DFT results

When substitutional Sc at a top-layer Si site of Ni/Si-terminated NiSi(111) (axes b < a < c) is calculated with r²SCAN+rVV10 on rescaled rev-vdW-DF2 geometries (remark: the same calculation in rev-vdW-DF2 missed its lab check on pure metals), the E_sub (Sc replacing Si, solid Sc and Si as references) is -1.10 eV and the E_segr from a like site at 4.9 Å depth to this site (negative if exothermic) is -1.20 eV.

When gaseous BOF⁺ (doublet, cation of: fluorooxoboron) is calculated with ωB97X-D3(BJ), the Hirshfeld charge of the boron atom is 0.82 e, the Hirshfeld charge of the oxygen atom is 0.11 e, the Hirshfeld charge of the fluorine atom is 0.07 e, the spin population (Hirshfeld) of the boron atom is 0.09, the spin population (Hirshfeld) of the oxygen atom is 0.88 and the spin population (Hirshfeld) of the fluorine atom is 0.03.